HSE06 hybrid DFT gives a vacancy of W beside an adatom of H in free-standing monolayer 2H-WS2 (remark: such sites, shapes and spins missed their lab check) a distance from the H atom to its nearest neighbour, S (charge -2) of 1.35 Å, a height of the H atom above the sheet's outer atomic plane (charge -2) of 1.05 Å and a Bader charge of the H atom (charge -2) of -0.03 e.